Calculated properties

α-Al2O3, C–H complex (C_Al–H_i), q = +1, S = 1/2, approximately C1 symmetry
functional: PBEsol on HSE06 geometries
remark: this charge is never the stable one
net spin on all the Al atoms: 0.06 electrons
net spin on all the C atoms: 0.62 electrons
net spin on all the H atoms: 0.01 electrons
net spin on all the O atoms: 0.31 electrons

w-AlN, vacancy–H complex (V_N–H_i), q = +1, S = 1/2, approximately C1 symmetry
functional: DD-PBE0 on HSE06 geometries
remark: this charge is never the stable one
net spin on all the Al atoms: 0.55 electrons
net spin on all the H atoms: 0.20 electrons
net spin on all the N atoms: 0.25 electrons